WMoPt2 (I4/mmm) by rMS-RPBEl -> E_form -0.3 eV per atom
ordered PbGe0.4Si0.6 (R3m) by r²SCAN -> E_form 0.3 eV per atom
A15 W3Si by HSE -> E_form 0.0 eV per atom
AgIn2SnBi (P3m1) by MS2 (remark: doubtful: it includes the strain energy of another functional's geometry) -> E_form 0.1 eV per atom
CdHfZn (I4mm) by HSE -> E_form -0.1 eV per atom
AgZnAsO4 (I-4) by DFT-LDA -> E_form -1.3 eV per atom
HfTiRuZn (I4/mmm) by PET-MAD-S 1.6 (machine-learned potential) -> E_form -0.5 eV per atom
NiAs-type ScTe by WC (remark: doubtful: it includes the strain energy of another functional's geometry) -> E_form -1.2 eV per atom
W2RuIr (I4/mmm) by SevenNet-l3i5 (machine-learned potential) -> E_form -0.1 eV per atom
MgSc3FeCo (I4/mmm) by PET-OMat-S (machine-learned potential) -> E_form -0.2 eV per atom
Mg2HgZnTeSe3 (Pmm2) by r2SCAN+D3(BJ) (remark: doubtful: it includes the strain energy of another functional's geometry) -> E_form -0.9 eV per atom
HfRuCoSi (F-43m) by DFT-LDA -> E_form -0.7 eV per atom
GeSiN2O (Cm) by DFT-LDA (remark: doubtful: it includes the strain energy of another functional's geometry) -> E_form -1.3 eV per atom
LaRuCoAs2 (I-4m2) by MACE-MPA-0 (machine-learned potential) -> E_form -0.7 eV per atom
Mg2ScPd3 (P4/mmm) by r²SCAN -> E_form -0.8 eV per atom
SnO2 (P6322) by MACE-MPA-0+D3(BJ) (machine-learned potential) -> E_form -1.4 eV per atom [observed: SnO2 (rutile, P42/mnm): formation enthalpy = -138.8 kcal/mol]
CaCdSe2 (R-3m) by r²SCAN -> E_form -1.5 eV per atom
Zn3In3As2PTe3 (Cm) by WC (remark: doubtful: it includes the strain energy of another functional's geometry) -> E_form -0.3 eV per atom
Ca2AsI (R3m) by r²SCAN -> E_form -1.7 eV per atom
Fe3Si4 (I4/mmm) by r²SCAN -> E_form -0.1 eV per atom
WRh3 (P63/mmc) by RPA@r2SCAN -> E_form -0.3 eV per atom
ordered BeMgS0.5Te1.5 (P-4m2) by GGA-PBEsol -> E_form -0.6 eV per atom
AuCuF6 (R-3) by DFT-LDA -> E_form -1.3 eV per atom
SrPt5 (P6/mmm) by r2SCAN-L -> E_form -0.6 eV per atom
Nb2S5 (P21/m) by r²SCAN (remark: doubtful: it includes the strain energy of another functional's geometry) -> E_form -0.9 eV per atom
AgSeO3 (P21/m) by HSE -> E_form -0.3 eV per atom
MgP4 (P21/c) by r²SCAN -> E_form -0.4 eV per atom
Rb2KTlI4 (P2/m) by GGA-PBEsol -> E_form -1.4 eV per atom
ZrVNb2N4 (Pmm2) by GGA-PBEsol -> E_form -1.4 eV per atom
NaPbCl3 (Pm) by GGA-PBEsol -> E_form -1.4 eV per atom
Ca3ZnAl3Sn2 (P-62m) by GGA-PBEsol -> E_form -0.4 eV per atom
ordered FeSi0.25Ge0.75 (Im-3m) by vdW-DF2 -> E_form 0.2 eV per atom